DFT results

Task: estimate the r²SCAN result for strontium calcium gallium germanide (Sr2CaGa2Ge2) (space group Immm).
Answer: size of the Ca NMR quadrupolar coupling CQ 1.26 MHz, highest nuclear quadrupole resonance frequency of calcium 0.267 MHz, electric field gradient Vzz at Ga -3.87 ×10²¹ V/m², Ga quadrupolar asymmetry parameter ηQ 0.45, size of the Ga NMR quadrupolar coupling CQ 16.0 MHz and highest nuclear quadrupole resonance frequency of gallium 8.27 MHz